Simulation summary

| crystal | space group | theory | remark | K/μ | longitudinal sound velocity vL [km/s] | sound velocity vT (shear mode) [km/s] | average sound speed v_avg [km/s] | ΘD [K] | minimum lattice contribution to the thermal conductivity [W/mK] | measured |
|---|---|---|---|---|---|---|---|---|---|---|
| orthorhombic Cu2 Ga1 Zn1 | Pmmn | r2SCAN | metallic, and in good metals electrons carry most of the heat | 2.31 | 4.90 | 2.56 | 2.87 | 365 | 1.0 | - |
| hexagonal Al1 C1 O2 Ti4 | P63/mmc | r2SCAN | metallic, and in good metals electrons carry most of the heat | 1.56 | 8.67 | 5.10 | 5.65 | 746 | 2.1 | - |
| trigonal Bi1 Ir1 Mg1 O6 | P-31c | r2SCAN | - | 1.90 | 5.02 | 2.79 | 3.11 | 404 | 1.1 | - |
| Sc3IrIn3Si2 | P-62m | r2SCAN | metallic, and in good metals electrons carry most of the heat | 1.69 | 5.20 | 2.99 | 3.32 | 367 | 0.86 | - |
| tetragonal Al4 Au1 Rh5 | P4/mmm | r2SCAN | metallic, and in good metals electrons carry most of the heat | 2.08 | 5.85 | 3.17 | 3.53 | 439 | 1.2 | - |
| Sr2InBi2 | Cmc21 | r2SCAN+rVV10 | metallic, and in good metals electrons carry most of the heat | 1.84 | 2.73 | 1.53 | 1.71 | 155 | 0.30 | - |
| YNi3Zn9 | C2/m | r2SCAN | metallic, and in good metals electrons carry most of the heat | 2.28 | 4.88 | 2.57 | 2.87 | 354 | 0.96 | - |
| orthorhombic Ca3 Mg1 Zn1 | Cmcm | r2SCAN | metallic, and in good metals electrons carry most of the heat | 1.51 | 4.60 | 2.73 | 3.02 | 287 | 0.57 | - |
| monoclinic Mn1 O11 P4 | P21/c | r2SCAN+U | - | 1.39 | 5.21 | 3.15 | 3.49 | 432 | 1.1 | - |
| AgInSiS4 | I-4 | r2SCAN | - | 2.54 | 3.93 | 2.00 | 2.24 | 230 | 0.53 | - |
| Rh3Pt2Ga3 | Immm | r2SCAN | metallic, and in good metals electrons carry most of the heat | 3.82 | 4.66 | 2.05 | 2.32 | 285 | 0.83 | - |
| tetragonal Mg1 Ni1 O2 | I41/amd | r2SCAN+U | - | 1.55 | 8.23 | 4.85 | 5.37 | 764 | 2.3 | - |
| tetragonal Pd2 Sc3 Zr1 | P4/mmm | r2SCAN | metallic, and in good metals electrons carry most of the heat | 2.54 | 4.86 | 2.47 | 2.77 | 305 | 0.75 | - |
| alpha-Zn3P2 | P42/nmc | r2SCAN | - | 1.87 | 5.19 | 2.90 | 3.23 | 365 | 0.88 | longitudinal speed of sound 5181 m/s (polycrystal, ultrasonic), transverse speed of sound 2501 m/s (polycrystal, ultrasonic), Debye temperature 284 K (300 K) |
| hexagonal Cu1 Pb3 Zr5 | P63/mcm | r2SCAN | metallic, and in good metals electrons carry most of the heat | 1.66 | 4.53 | 2.62 | 2.90 | 309 | 0.69 | - |
| monoclinic Ca1 Se2 Te2 Y2 | P2/m | r2SCAN+rVV10 | - | 1.51 | 4.03 | 2.39 | 2.65 | 251 | 0.49 | - |
| monoclinic Hf1 O6 V2 | C2/m | r2SCAN+U | - | 1.87 | 5.08 | 2.84 | 3.16 | 394 | 1.1 | - |
| hexagonal B1 Ca1 Ni4 | P6/mmm | r2SCAN | metallic, and in good metals electrons carry most of the heat | 2.26 | 6.08 | 3.20 | 3.58 | 463 | 1.3 | - |
| rhombohedral Cu1 Mn1 S1 Te1 | R3m | r2SCAN | metallic, and in good metals electrons carry most of the heat | 5.48 | 3.83 | 1.47 | 1.66 | 174 | 0.46 | - |
| C6H3Li2N3O7 | P21 | r2SCAN+rVV10 | - | 2.69 | 3.99 | 1.99 | 2.23 | 307 | 0.95 | - |
| rhombohedral Au4 Mg1 Sc2 Y1 | R-3m | r2SCAN | metallic, and in good metals electrons carry most of the heat | 2.59 | 3.74 | 1.89 | 2.12 | 232 | 0.57 | - |
| cubic O6 Sn1 Sr2 Zr1 | Fm-3m | r2SCAN | - | 1.72 | 7.17 | 4.10 | 4.56 | 566 | 1.5 | - |
| monoclinic Sc3 Se2 Te2 | C2/m | r2SCAN+rVV10 | metallic, and in good metals electrons carry most of the heat | 1.52 | 4.53 | 2.68 | 2.97 | 302 | 0.64 | - |
| LaPtCuSi2 | I-4m2 | r2SCAN | metallic, and in good metals electrons carry most of the heat | 1.95 | 5.08 | 2.80 | 3.12 | 357 | 0.87 | - |
| cubic Ag3 Ca1 Ni4 O12 | Im-3 | r2SCAN+U | metallic, and in good metals electrons carry most of the heat | 1.98 | 6.75 | 3.71 | 4.13 | 572 | 1.7 | - |
| Rb2(O2)Br | C2/m | r2SCAN+rVV10 | - | 2.82 | 2.91 | 1.43 | 1.60 | 157 | 0.35 | - |
| orthorhombic Sc2 Se4 Sr1 | Cmcm | r2SCAN+rVV10 | - | 1.85 | 4.84 | 2.71 | 3.02 | 309 | 0.68 | - |
| trigonal Co3 Ti2 V1 | P-3m1 | r2SCAN | metallic, and in good metals electrons carry most of the heat | 2.05 | 6.41 | 3.49 | 3.89 | 494 | 1.4 | - |
| orthorhombic Pd1 Zn1 Zr1 | Cmcm | r2SCAN | metallic, and in good metals electrons carry most of the heat | 3.13 | 4.90 | 2.32 | 2.61 | 301 | 0.80 | - |
| tetragonal In1 Ti4 Zn3 | P4/mmm | r2SCAN | metallic, and in good metals electrons carry most of the heat | 1.59 | 5.65 | 3.30 | 3.66 | 430 | 1.1 | - |
| tetragonal Al8 Co4 Hf1 | I4/mmm | r2SCAN | metallic, and in good metals electrons carry most of the heat | 1.54 | 7.01 | 4.14 | 4.59 | 574 | 1.5 | - |
| triclinic As2 Cd1 O7 Sr1 | P-1 | r2SCAN | - | 2.10 | 4.91 | 2.65 | 2.96 | 368 | 0.99 | - |